crystal, symmetry, theory, result
Cs6HgP2Te, R-3m, DFT (PBE), enthalpy of formation -0.57 eV per atom
LaWO4Br, P-1, DD-RSH-CAM with spin-orbit coupling, "calculated bandgap difference (lowest direct − fundamental, DD-RSH-CAM) 0.37 eV"
YCr2Ge2, I4/mmm, DFT (PBE), ρ 6.40 g cm⁻³; energy relative to competing phases 56 meV atom⁻¹; cohesive energy E_c 4.36 eV per atom; N(E_F) 0.49 per eV per atom
HgAuF4, P-1, DFT (r2SCAN), atomic volume 17.4 Å³ per atom